Formula & Space group & Functional & Remark & Magnetic moment per atom [μB per atom] \\
\hline
CsThI3 & Imm2 & r2SCAN+rVV10 & the magnetic order is undecided & 0.02 \\
Li3AlP2 & Ibam & HSE06 & - & 0.00 \\
monoclinic Li₄AgCl₅ & No. 4 & r2SCAN & - & 0.00 \\
CaZrN2 & I41/amd & PBE & - & 0.00 \\